Calculated properties

Zn2MoO5 [C2] | DFT-HSE06 | average nearest-neighbor distance at the 6-coordinate Zn site: 2.202 Å